DFT results

## rhombohedral ZnTiCl6 (R-3)
rSCAN results
remark: doubtful: it includes the strain energy of another functional's geometry
ΔHf: -1.56 eV atom⁻¹

## Ga2Te5 (C2/m)
MACE-MPA-0 (machine-learned potential) results
remark: doubtful: it relaxed to a cell whose proportions differ from the given one's by over 8%
ΔHf: -0.10 eV atom⁻¹

## cubic LiVPtHg (F-43m)
r²SCAN+rVV10 results
ΔHf: -0.16 eV atom⁻¹

## tetragonal Li2SrNb2O7 (I4/mmm)
DFT-PBEsol results
ΔHf: -2.79 eV atom⁻¹

## hexagonal ZnAl2B6 (P63/mmc)
DFT-HSE06 results
remark: doubtful: it includes the strain energy of another functional's geometry
ΔHf: 0.04 eV atom⁻¹

## trigonal LaPtAlO6 (P312)
r²SCAN+rVV10 results
remark: doubtful: it includes the strain energy of another functional's geometry
ΔHf: -2.18 eV atom⁻¹

## tetragonal BaRu2BiP (I4mm)
rSCAN results
remark: doubtful: it includes the strain energy of another functional's geometry
ΔHf: -0.61 eV atom⁻¹

## tetragonal CaTa2O6 (P4/mmm)
DFT-PBEsol results
ΔHf: -3.06 eV atom⁻¹

## orthorhombic HfNbLiCuSn4 (Pmm2)
PET-OMat-S (machine-learned potential) results
ΔHf: -0.16 eV atom⁻¹

## trigonal PdAuAg2 (P-3m1)
DFT-HSE06 results
remark: doubtful: it includes the strain energy of another functional's geometry
ΔHf: 0.22 eV atom⁻¹

## monoclinic FeNb2S6 (Cc)
HSE06+D3(BJ) results
remark: doubtful: it includes the strain energy of another functional's geometry
ΔHf: -0.95 eV atom⁻¹

## trigonal ordered HgS0.125Se0.875 (P3m1)
SevenNet-0 (machine-learned potential) results
ΔHf: -0.20 eV atom⁻¹

## orthorhombic Au2InSn (Pmmn), started as Pmmn
OFR2 results
ΔHf: -0.23 eV atom⁻¹

## trigonal Hf2Pt3S5Se5 (P3m1)
rev-vdW-DF2 results
ΔHf: -0.86 eV atom⁻¹

## rhombohedral SbRhF6 (R-3)
SevenNet-l3i5 (machine-learned potential) results
ΔHf: -1.95 eV atom⁻¹

## tetragonal Ru3Mo3Ni2 (P4mm)
MS0 results
ΔHf: 0.08 eV atom⁻¹